r2SCAN meta-GGA gives the (100) facet of Ba2Pt3O8 (space group C2/m) (Ba-terminated, with 3 O beneath, from the bulk band edges) (remark: The ionisation energy lies outside the usual range, so it may be wrong) an ionization potential of 1.76 eV. r²SCAN+rVV10 predicts that the (20-1) surface of NbBr4 (space group C2/m) (ending in 3 Br over Br, from the bulk band edges) has an ionization potential of 6.37 eV. r2SCAN meta-GGA gives the (100) facet of BaZnF4 (space group Cmc21) (BaZnF4-terminated, with BaZnF4 beneath, from the bulk band edges) an ionization potential of 6.52 eV. HSE06 hybrid DFT predicts that the (011) facet of K2ReOCl5 (space group Pnma) (KCl-terminated, with Cl and O beneath, from the bulk band edges) has an ionization potential of 5.94 eV. r²SCAN+U gives the (010) facet of ZrVO4 (space group C2/m) (ZrVO4-terminated, with ZrVO4 beneath, from the bulk band edges) an ionization potential of 5.52 eV. HSE06 hybrid DFT gives the (101) surface of Zr3Pd4Bi2Sb2 (space group I-42m) (ending in Bi over Pd, from the bulk band edges) an ionization potential of 4.56 eV. HSE06 hybrid DFT predicts that the (010) facet of Gd3GaO6 (space group Cmc21) (terminated by 2 O, with O and 3 Gd beneath, from the bulk band edges) has an ionization potential of 6.79 eV. HSE06 hybrid DFT predicts that the (01-1) surface of Gd5Y11O24 (space group P1) (ending in YO2 over O, from the bulk band edges) has an ionization potential of 5.80 eV. r2SCAN meta-GGA predicts that the (001) surface of alpha-BaZr(PO4)2 (space group C2/m) (ending in half a plane of Ba over O, from the bulk band edges) has an ionization potential of 4.67 eV. r2SCAN meta-GGA predicts that the (101) facet of Sr2Bi2O5 (space group P21/m) (Bi-terminated, with O (out of SrO), 2 O, Bi, Sr (out of SrO), Sr and 2 O beneath, from the bulk band edges) has an ionization potential of 5.71 eV. r2SCAN meta-GGA gives the (310) surface of Ge3N4 (space group I-43d) (ending in Ge over 2 Ge, from the bulk band edges) an ionization potential of 5.76 eV. r2SCAN meta-GGA gives the (71-1) facet of Al4TiO8 (space group C2/m) (terminated by AlO2 (out of Al4TiO8), with Al3TiO6 (out of Al4TiO8) and Al4TiO8 beneath, from the bulk band edges) an ionization potential of 7.75 eV. HSE06 hybrid DFT gives the (001) facet of C4H20MnN4O18V6 (space group P-1) (terminated by O (out of V2OH), with V, half a layer of O, O, OH, OH2, CH, V2H (out of V2OH) and CNH beneath, from the bulk band edges) an ionization potential of 8.47 eV. r2SCAN meta-GGA gives the (10-11) facet of BaTiO3 (space group P63/mmc) (terminated by O (out of BaO3), with Ba beneath, from the bulk band edges) an ionization potential of 5.01 eV. HSE06 hybrid DFT predicts that the (10-2) facet of TmP5 (space group P21/m) (terminated by half a layer of P, with TmP2 beneath, from the bulk band edges) (remark: 4f levels left out) has an ionization potential of 5.52 eV. r²SCAN+rVV10 predicts that the (101) facet of ordered Mg0.5Zn0.5SnAs2 (space group I-4) (terminated by half a layer of As, with Mg beneath, from the bulk band edges) has an ionization potential of 4.54 eV.